| compound | system | method | remark | result |
|---|---|---|---|---|
| low-density amorphous InGaZnO4 (5.53 g/cm³) | O atom (neighbours Zn at 1.91 Å (which has 4 O), In at 2.05 Å (4 O), In at 2.25 Å (6 O), In at 2.52 Å (6 O)), pristine, quenched model 6, 1 eV broadening, energies calibrated against the measured ZnO peak | r2SCAN with half a core hole | not checked against measurements; a learned potential made the glass | peak cross-section of the O K-edge absorption (1st of 5 peaks) 0.89 Mb; peak cross-section of the O K-edge absorption (2nd of 5 peaks) 1.06 Mb; peak cross-section of the O K-edge absorption (3rd of 5 peaks) 0.97 Mb; peak cross-section of the O K-edge absorption (4th of 5 peaks) 0.54 Mb; peak cross-section of the O K-edge absorption (5th of 5 peaks) 0.52 Mb |
| the product complex of the gas-phase ligand exchange NiCl2 + Zn(C2H5)2 → Ni(C2H5)Cl + Zn(C2H5)Cl | triplet | ωB97M-V//ωB97X-D3(BJ) | not checked against measurements | enthalpy at 298 K relative to the separated reactants -134.5 kJ/mol |